| Formula | Theory | Shortest bond from adsorbate C to surface Cu [Å] | Shortest bond from adsorbate N to surface Cu [Å] | Longest C-C bond length within the adsorbate [Å] | Longest C-N bond length within the adsorbate [Å] |
|---|---|---|---|---|---|
| adsorbed CH3C(CH2)NC(CH3)NC(CH2)CH2 on Cu(111) | rev-vdW-DF2 | 2.08 | 1.96 | 1.51 | 1.41 |